First-principles data

NiPdSTe (No. 156); PBE+D2; calculated energy band gap: 0.00 eV
Fe4Sb2TeSe (P-6m2), 1 + 1 superlattice; DFT (LDA); average DOS within approximately ±0.4 eV of the Fermi level: 1.005 states/eV per atom; electron spin polarization in an energy window around E_F: -29.95 %; largest local spin magnetic moment μ_spin: 1.510 Bohr magnetons